Calculated properties

compound, symmetry, case, lab value, functional, result
trigonal CsRbPtC2, "P3m1, no. 156", "(11-20) slab, 11.0 Å thick", -, HSE, calculated lowest direct bandgap 1.730 eV
GeS2, P42/nmc, "Mo substituting for Ge, 1 in 8", undoped GeS2 (phase not stated): band gap = 3.4 eV, HSE06+D3, calculated largest gap near EF 0.938 eV; calculated ε(lowest unoccupied) − ε(highest occupied) 0.938 eV